First-principles data

Task: estimate the hybrid DFT (HSE06) result for an O vacancy in amorphous InGaZnO4 (remark: a learned potential made the glass; not checked against measurements; the RPA puts such levels lower in energy).
Answer: σ over samples of E(+2/0), each charge state at its most stable site 0.06 eV

Task: estimate the HSE06 (relaxed in HSE06) result for H_i defect in amorphous In-Zn oxide, cation ratio In:Zn = 1:1 (remark: a learned potential made the glass; not checked against measurements; the RPA puts such levels lower in energy).
Answer: std. dev. over samples of the (+1/-1) CTL (lowest-energy site per charge state, hydride sites only at charge -1) 0.14 eV

Task: estimate the hybrid DFT (HSE06) result for missing oxygen atom in amorphous In-Ga oxide with an In-to-Ga atomic ratio of 1:1 (remark: a learned potential made the glass; not checked against measurements; the RPA puts such levels lower in energy).
Answer: σ over samples of E(+2/0), each charge state at its most stable site 0.12 eV

Q: What does hybrid DFT (HSE06) give for interstitial H in amorphous In-Ga-Zn oxide (In:Ga:Zn = 4:2:3) (remark: a learned potential made the glass; not checked against measurements; the RPA puts such levels lower in energy)?
A: The std. dev. over samples of the (+1/-1) CTL (lowest-energy site per charge state, hydride sites only at charge -1) is 0.19 eV.